Calculated properties

- AgCNO in Pm, no. 6: rev-vdW-DF2 ΔE vs. Cmcm order 56.21 meV atom⁻¹